orthorhombic Na2GeO3 (Cmc2_1) by mBJ (remark: doubtful) → hole effective mass (harmonic mean over directions) 5.573 m0
Ge2SeTe, nanosheet, +3% in-plane biaxial strain by GLLB-SC → hole effective mass (harmonic mean over directions) 0.360 m0
monoclinic KNaH2O2 (Pm) by PBEsol (remark: doubtful) → hole effective mass (harmonic mean over directions) 1.597 m0
perovskite KTaO3 by PBE (remark: doubtful) → hole effective mass (harmonic mean over directions) 1.514 m0
orthorhombic Sc2InAlN4 (Pmmm), pressure: 20 GPa by PBEsol → hole effective mass (harmonic mean over directions) 0.451 m0
tetragonal Pb2ZrSnO6 (P4/mmm) by vdW-DF-cx (remark: doubtful) → hole effective mass (harmonic mean over directions) 0.509 m0
MgGaAlSe4 (I-4), at 2 GPa by PBEsol → hole effective mass (harmonic mean over directions) 1.068 m0
cubic HfNiSi (F-43m) by WC → hole effective mass (harmonic mean over directions) 0.723 m0
tetragonal YGaAl2N4 (P-42m) by PBE → hole effective mass (harmonic mean over directions) 1.588 m0
cubic NaLaHfTiO6 (F-43m) by PBEsol (remark: doubtful) → hole effective mass (harmonic mean over directions) 1.394 m0
rhombohedral ScSb3Se2Te4 (R3m) by LDA (remark: doubtful: the gap is so narrow that the bands may be inverted) → hole effective mass (harmonic mean over directions) 0.218 m0
monoclinic InGaAl8P10 (Cm) by PBE → hole effective mass (harmonic mean over directions) 0.479 m0
trigonal Ga4TeSe3 (P3m1), +2.4% strain along [11-20], no Poisson relaxation by vdW-DF-cx (remark: doubtful: the gap is so narrow that the bands may be inverted) → hole effective mass (harmonic mean over directions) 0.118 m0
rhombohedral HgCdTe2 (R3m), in the unit cell of PbCdTe2 by PBE+D3(BJ) → hole effective mass (harmonic mean over directions) 0.141 m0
monoclinic Hf3S4Se2 (Cm) by PBE → hole effective mass (harmonic mean over directions) 0.310 m0
monoclinic Rb3Ge3Br2ClI6 (Cm), under biaxial strain of -0.75% in the (001) plane by PBE → hole effective mass (harmonic mean over directions) 0.054 m0
orthorhombic Sb2Se3, under biaxial strain of +3% in the (100) plane by r2SCAN+D3(BJ) → hole effective mass (harmonic mean over directions) 0.911 m0, energy relative to the unstrained structure 9.997 meV per atom, mean in-plane stress σ_∥ (positive = tensile) 1.851 GPa
BaSrTi2O6 (P4mm), +1.5% biaxial strain in the (001) plane by PBEsol (remark: doubtful) → hole effective mass (harmonic mean over directions) 1.183 m0
tetragonal MgCd2ZnSe4 (I-4), under biaxial strain of -2.4% in the (001) plane by PBE → hole effective mass (harmonic mean over directions) 0.265 m0, energy relative to the unstrained structure 5.622 meV per atom, mean in-plane stress σ_∥ (positive = tensile) -1.300 GPa
tetragonal LiLaSb2O7 (I-4m2), under biaxial strain of -1.5% in the (001) plane by SCAN (remark: doubtful) → hole effective mass (harmonic mean over directions) 4.786 m0
tetragonal PbSnO3 (P4mm) by PBEsol (remark: doubtful) → hole effective mass (harmonic mean over directions) 1.652 m0
monoclinic SiGe (P2_1/m), under biaxial strain of +2% in the (001) plane by r2SCAN → hole effective mass (harmonic mean over directions) 0.149 m0, energy relative to the unstrained structure 10.26 meV per atom, mean in-plane stress σ_∥ (positive = tensile) 3.738 GPa
Ba2SnTiO6 (Fm-3m) by r2SCAN (remark: doubtful) → hole effective mass (harmonic mean over directions) 1.091 m0
HfWO5 (I4mm) by r2SCAN (remark: doubtful) → hole effective mass (harmonic mean over directions) 1.614 m0